Simulation summary

In experiments on SrAl2 (orthorhombic, Imma), the density is 3.12 g/cm³. GGA-PBEsol predicts that SrAl₂ (P6/mmm) has a volumetric mass density of 3.052 g/cm^3, a mean nearest-neighbour (NN) spacing of 2.911 Å, a unit cell dimension a of 4.632 Å and an avg. NN distance at the Al site (3 neighbors) of 2.674 Å.

PET-OMat-S (machine-learned potential) predicts that Nb₈CuNi₃Ga₁₂ (R3̄m) has a second-order elastic constant C44 of 97.06 GPa, a νH of 0.245, a polycrystalline longitudinal sound velocity of 5.790 km s⁻¹, a speed of sound (shear waves, polycrystal) of 3.364 km s⁻¹ and an elastic-constant Debye temperature TD of 450.6 K.

r²SCAN predicts that Ru₄RhNi (P3m1) has a density of electronic states g(E) within roughly 0.2 eV on either side of the Fermi level of 0.986 states/eV per atom.

HSE predicts that La₂MnAlSe₆ (Fm3̄m) has a net magnetic moment μ of 0.40 μ_B/atom.

BLYP gives W₂V₂CN₃ (Cmmm) (remark: doubtful: it includes the strain energy of another functional's geometry) a heat of formation of -0.25 eV atom⁻¹.

GGA-PBEsol gives MoPd₄ (R3̄m) a density of electronic states g(E) within roughly 0.2 eV on either side of the Fermi level of 1.209 states/eV per atom, a modulus of rigidity (Hill average) of 63.82 GPa, a polycrystalline Young's modulus (Hill) of 174.5 GPa, a second-order elastic constant C11 of 319.9 GPa, a second-order elastic constant C12 of 212.0 GPa and a second-order elastic constant C13 of 129.5 GPa.

r²SCAN gives Cd₂WNbN₄ (P6̄m2) an average volume per atom of 11.7 Å3/atom.

r²SCAN predicts that Ba₆Au₃Sb₂As (C2/c) (remark: doubtful) has a hole eff. mass (directional harmonic avg.) of 0.227 m0.

GGA-PBEsol predicts that anti-CdI2-type tantalum hemicarbide (+3.38% shear deformation between [11̄00] and [0001]) has a mean carrier speed at the Fermi energy of 4.038 10⁵ m/s, a strain energy Es of 5.889 meV atom⁻¹ and a shear stress component of 3.807 GPa.

MACE-MPA-0 (machine-learned potential) gives Sn₃Ge₃S₂Te₄ (Pm) (remark: without LO-TO splitting) an ω_max(Γ) of 207 cm-1.

HSE gives SrCaAu2F8 (I422) (remark: doubtful: a missing or small moment may come from starting with too little spin, or none) a theoretical E_gap of 0.00 eV.

r²SCAN gives Ga2Al2As3Sb (P3m1) a hole eff. mass (directional harmonic avg.) of 0.182 m0, a modulus of rigidity (Hill average) of 41.54 GPa, a polycrystalline Young's modulus (Hill) of 103.5 GPa, a second-order elastic constant C11 of 129.0 GPa and a second-order elastic constant C12 of 43.57 GPa.

PET-OMat-S (machine-learned potential) gives CoNi₄Cu₃ (P2/m) ((001) biaxial strain, ε = +1%) an average volume per atom of 11.3 Å3/atom.

HSE gives TaWNb2Si4As4 (I4mm) a density of electronic states g(E) within roughly 0.4 eV on either side of the Fermi level of 0.211 states/eV per atom.

r²SCAN predicts that Mn₄GeTe₅ (R3̄m) (remark: not the ground state) has a heat of formation of -0.40 eV atom⁻¹.

GGA-PBEsol gives Ta₄V₅ (I4/mmm) a heat of formation of 0.04 eV atom⁻¹.